Computed values

Q: What does PBEsol give for Li$_3$Mg (Fm-3m) (constrained to the Li$_3$Tl lattice)?
A: The density of states within about 0.2 eV of the Fermi level is 0.509 states/eV per atom, the mean Fermi velocity is 7.444 10⁵ m/s, the shear modulus (Hill average) is 7.84 GPa, the Young's modulus (Hill average) is 21.55 GPa, the elastic constant C11 is 31.20 GPa and the elastic constant C12 is 27.02 GPa.

Q: What does PBEsol give for pyrochlore Lu$_2$O$_7$V$_2$?
A: The volume is 10.9 Å³ per atom.

Q: What does PBEsol give for ScTaPt4Ga2 (P-6m2) (at 9 GPa)?
A: The density of states within about 0.2 eV of the Fermi level is 0.424 states/eV per atom.

Task: estimate the MS-B86bl result for TaV$_4$Zr (I2$_1$2$_1$2$_1$).
Answer: density of states within about 0.4 eV of the Fermi level 1.425 states/eV per atom

Task: estimate the HSE06 result for Co$_4$Ga (I4/m) (ferromagnetically ordered) (remark: doubtful: it includes the strain energy of another functional's geometry).
Answer: formation energy -0.16 eV per atom

Q: What does r2SCAN give for an ultrathin sheet of S$_6$Sn$_2$Zr?
A: The mean distance to the nearest neighbour is 2.565 Å, the height between the outermost atoms is 2.942 Å, the lattice constant a is 3.672 Å, the lattice constant b is 19.22 Å and the mean distance from the Zr site to its 6 nearest neighbours is 2.584 Å.

Q: What does PET-OMAD-S (machine-learned potential) give for GeNa$_2$Sn$_3$Te$_6$ (C2/m) (remark: without LO-TO splitting)?
A: The highest zone-center phonon frequency is 170 cm⁻¹.

Q: What does PBEsol give for Ca$_3$OZn (Pm-3m) (ε$_{biax}$ = +1% in the (110) plane)?
A: The density of states within about 0.2 eV of the Fermi level is 0.664 states/eV per atom, the energy relative to the unstrained cell is 1.389 meV/atom and the mean in-plane stress, positive in tension is 1.041 GPa.

Task: estimate the r2SCAN result for InO$_7$Pb$_2$Y (Imma).
Answer: hole mass (harmonic mean over directions) 0.972 m_e

Task: estimate the r2SCAN result for GeS$_2$Y$_3$ (C2/c).
Answer: density of states within about 0.4 eV of the Fermi level 0.262 states/eV per atom

Q: What does r2SCAN give for InTlF6 (R-3) (on the lattice of BiTlF6)?
A: The shear modulus (Hill average) is 18.15 GPa, the Young's modulus (Hill average) is 34.08 GPa, the elastic constant C11 is 22.52 GPa, the elastic constant C12 is -11.15 GPa and the elastic constant C13 is 10.64 GPa.

Task: estimate the PBEsol+D3 result for Al$_2$CS (I-42d).
Answer: volume 15.2 Å³ per atom

Q: What does SevenNet-0 (machine-learned potential) give for CaPdF5 (Immm) (remark: doubtful: it relaxed to a cell whose proportions differ from the given one's by over 8%)?
A: The formation energy is -2.34 eV per atom.

Task: estimate the HSE12 result for TiNBr (titanium nitride bromide) (R-3m) (ε$_{biax}$ = -0.75% in the (0001) plane).
Answer: calculated smallest direct gap 2.625 eV

Task: estimate the HSE06 result for γ-Si3N4 (Fd-3m) (+1.6% uniaxial strain along [110]).
Answer: calculated smallest direct gap 4.518 eV, hole mass (harmonic mean over directions) 0.711 m_e, energy relative to the unstrained cell 4.177 meV/atom and uniaxial stress, positive in tension 10.36 GPa
In the lab, unstrained Si3N4 (γ, spinel, Fd-3m) shows a band gap of 5.05 eV (direct).

Task: estimate the LAK result for Co$_7$Sn (Fm-3m) (uniaxial strain ε = +0.8% along [110]).
Answer: net magnetic moment 1.54 μB per atom